Calculated properties

[r2SCAN] O vacancy with one extra F atom near the interface between (001)-oriented bixbyite In2O3 and an amorphous Al2O3 overlayer, at a depth of 1.2 Å in amorphous Al2O3 from interface 1 (remark: one site in one model; a lower structure may be missing; not checked against measurements): binding energy (positive if bound) relative to interstitial F 5.2 Å into the amorphous Al2O3 (Fermi level at the VBM of bixbyite In2O3) = 2.03 eV, binding energy (positive if bound) relative to interstitial F 5.2 Å into the amorphous Al2O3 (Fermi level at mid-gap of bixbyite In2O3) = 2.03 eV, binding energy (positive if bound) relative to interstitial F 5.2 Å into the amorphous Al2O3 (Fermi level at the CBM of bixbyite In2O3) = 2.03 eV